Calculated properties

[optB88-vdW//rev-vdW-DF2] NO adsorbed on a Rh(111) slab already carrying 2.5 Me-amd per nm², 1.57 nm² cell, Me-amd: N,N'-dimethylacetamidinate (remark: the same calculation in rev-vdW-DF2 missed its lab check on clean surfaces; the clean surface's cell may differ in width): coverage-induced change in adsorption energy from the clean surface (positive if weaker) = -0.25 eV
[rev-vdW-DF2] CH3CH2I adsorbate on molybdenum (110) with ethylbenzene preadsorbed at an areal density of 1.7 nm⁻², 1.75 nm² cell, PhEt: ethylbenzene (remark: this method missed its lab check on clean surfaces; the search may have missed a lower arrangement of the layer; the clean surface's cell may differ in width): coverage-induced change in adsorption energy from the clean surface (positive if weaker) = 0.12 eV
[rev-vdW-DF2] H2O2/Ir(111) with 1.9 EtCp nm⁻² preadsorbed, lateral cell area: 1.61 nm² (remark: this method missed its lab check on clean surfaces; the clean surface's cell may differ in width; it binds differently on the clean surface): coverage-induced change in adsorption energy from the clean surface (positive if weaker) = -0.06 eV